Computed values

tetragonal OsRuThGe2 [I-4m2] was studied in r²SCAN, where its density of states at the Fermi energy including spin-orbit interaction equals 0.47 per eV per atom.

Within r²SCAN, cubic Al2HgS4 [Fd-3m] is found to have a bulk modulus B of 88 GPa.